- SbAs$_5$P$_6$ [P31m, #157]: r2SCAN+D4 energy of formation 0.09 eV/atom
- AgPbSeF [P4/nmm]: SevenNet-0 (machine-learned potential) energy of formation -1.02 eV/atom
- In$_4$N$_2$PAs [P3m1, #156]: DFT-r2SCAN energy of formation -0.03 eV/atom
- orthorhombic Hf2SrBaO6 [Imm2]: DFT (LDA) energy of formation -3.81 eV/atom
- PbCl4 [I-42m]: SCAN+rVV10 energy of formation -0.77 eV/atom
- ordered LaSb$_{0.2}$P$_{0.8}$ [Immm, #71]: MACE-MPA-0 (machine-learned potential) energy of formation -1.50 eV/atom
- Ta$_2$MoLi [P4/mmm, #123]: DFT-r2SCAN energy of formation 0.25 eV/atom
- ZrTiRu [I4mm, #107]: DFT-PBEsol energy of formation -0.43 eV/atom
- HfAuGa [F$\bar{4}$3m, #216]: MS2 energy of formation -0.54 eV/atom
- MgV$_2$Se$_4$ [C2/m, #12]: SOGGA energy of formation -0.87 eV/atom
- TaV$_2$N [C2/m, #12]: r2SCAN+SOC energy of formation -0.84 eV/atom
- CuCd$_2$Zn$_3$O$_6$ [R3, #146]: DFT-PBEsol energy of formation -1.08 eV/atom